ZrPtAl (P-62m); PBEsol+SOC (remark: doubtful: the cells may differ in a second way, such as a distortion that only some of them made, so their differences needn't come from the stated change); N(E) within ~0.4 eV of E_F 0.599 states/eV per atom
Ba6NPd (No. 148), S atom occupying a N lattice site, 1-in-4 replacement; r2SCAN; N(E) within ~0.4 eV of E_F 0.958 states/eV per atom
NbRu2Pt (P4/mmm), Mo substituting for Nb, 1 in 8; HSE06; N(E) within ~0.4 eV of E_F 0.478 states/eV per atom
CoRuSi2Zr2 (No. 12); r2SCAN+rVV10; N(E) within ~0.4 eV of E_F 0.525 states/eV per atom; mixing energy relative to ZrCoSi and ZrRuSi in the Cmcm structure -9.883 meV atom⁻¹
HfWNbC3 (P3m1), N substituting for C (next to 3 Hf and 3 W), 8.33% N; MS0; N(E) within ~0.4 eV of E_F 0.307 states/eV per atom
Al2Sc9Zr (No. 123); HSE06; N(E) within ~0.4 eV of E_F 0.941 states/eV per atom
In5GaTe4Se2 (P3m1), Si substituting for In (site 4 of 5), 1 in 15; mBEEF; N(E) within ~0.4 eV of E_F 0.376 states/eV per atom
Mo3N6NbTi2 (No. 146); r2SCAN+SOC; N(E) within ~0.4 eV of E_F 0.344 states/eV per atom
Cu3Ni4Zn (No. 139); BEEF-vdW; N(E) within ~0.4 eV of E_F 1.300 states/eV per atom
B2Fe4MnP (No. 69), Cr atom occupying a Mn lattice site, 1-in-4 replacement; HSE06; N(E) within ~0.4 eV of E_F 0.308 states/eV per atom; spin polarization near E_F -21.84 %; net spin magnetization integrated over the cell 47.08 Bohr magnetons; maximum local spin moment 3.053 Bohr magnetons
Ni9Ti2Zr (No. 12), Mg atom occupying a Ti lattice site, 1-in-6 replacement; SG4; N(E) within ~0.4 eV of E_F 0.746 states/eV per atom
Ti5S4 (I4/m); r2SCAN; N(E) within ~0.4 eV of E_F 0.724 states/eV per atom